Computed values

Formula  Symmetry  Theory  Remark  Highest Γ-point phonon frequency [1/cm]
Fe6CoGe (iron cobalt germanide)  P4/mmm  PET-OMat-S (machine-learned potential)  without LO-TO splitting  301
ZrTi2VC4 (zirconium titanium vanadium carbide)  C2/m  GFN1-xTB (tight binding)  without LO-TO splitting  660
Ti2SiGe  C2/m  PET-OMat-S (machine-learned potential)  without LO-TO splitting  368
OsRhPtNi intermetallic  Pmmm  SevenNet-0 (machine-learned potential)  without LO-TO splitting  188